Simulation summary

With one-shot HSE06 on r²SCAN+rVV10 orbitals and geometries, we obtain for a free-standing (110) slab of tetragonal (P42/nmc) HfO$_2$ with 8 cation layers (hkl for a 3.6 × 3.6 × 5.2 Å cell, adsorbate-free, in-plane cell optimized, areas quoted as cleaved) (remark: not checked against measurements; the k-mesh can miss a band edge) an electron affinity (EA) from the bulk conduction band minimum, higher-vacuum-level face of 2.78 eV and an EA (bulk band edge, lower-vacuum-level surface) of 2.69 eV.